DFT results

formula, symmetry, system, theory, result, measured
LiSi6N4, Cc, -, r2SCAN meta-GGA, theoretical density 2.67 g/cm^3; energy relative to the most stable decomposition products 66 meV per atom; cohesive energy per atom 5.28 eV atom⁻¹, -
BiCo2V, I4/mmm, -, r2SCAN meta-GGA, theoretical density 8.62 g/cm^3; energy relative to the most stable decomposition products 252 meV per atom; cohesive energy per atom 3.93 eV atom⁻¹; electronic DOS g(E_F) 0.63 per eV per atom, -
Ga2Be11Pd13, Cmmm, -, GGA-PBEsol, theoretical density 8.99 g/cm^3; electronic DOS g(E_F) 0.39 per eV per atom, -
SnAlPtPdNiHf3Sb, Cm, -, r2SCAN meta-GGA, theoretical density 10.81 g/cm^3; energy relative to the most stable decomposition products 20 meV per atom; cohesive energy per atom 5.61 eV atom⁻¹, -
CsNb16V9Cr12Si6Bi2, P-6m2, -, r2SCAN meta-GGA, theoretical density 7.30 g/cm^3; energy relative to the most stable decomposition products 112 meV per atom; cohesive energy per atom 4.98 eV atom⁻¹; electronic DOS g(E_F) 0.65 per eV per atom, -
AlCdSbTe, Pmn2_1, -, r2SCAN+rVV10, theoretical density 5.10 g/cm^3; cohesive energy per atom 2.96 eV atom⁻¹, -
SrNa2TeI2, P4/nmm, -, r2SCAN+rVV10, theoretical density 4.11 g/cm^3; energy relative to the most stable decomposition products 17 meV per atom; cohesive energy per atom 3.24 eV atom⁻¹, -
NbThC2, R-3m, -, r2SCAN meta-GGA, theoretical density 9.95 g/cm^3; energy relative to the most stable decomposition products 121 meV per atom; cohesive energy per atom 7.32 eV atom⁻¹; electronic DOS g(E_F) 0.36 per eV per atom, -
copper(I) selenide, P4_32_12, -, GGA-PBEsol, theoretical density 7.23 g/cm^3; energy relative to the most stable decomposition products 71 meV per atom, "Cu2Se (berzelianite, Fm-3m): density 6.65 g/cm³"
Mn2Os3Si, Immm, no spin, r2SCAN meta-GGA, theoretical density 15.59 g/cm^3; cohesive energy per atom 5.68 eV atom⁻¹; electronic DOS g(E_F) 1.503 per eV per atom, -
Mo3Cs8AsO16, P-1, -, r2SCAN+U, theoretical density 4.31 g/cm^3; energy relative to the most stable decomposition products 10 meV per atom, -
VLu2Si3, P6_3/mmc, -, r2SCAN meta-GGA, theoretical density 7.88 g/cm^3; cohesive energy per atom 5.11 eV atom⁻¹; electronic DOS g(E_F) 0.475 per eV per atom, -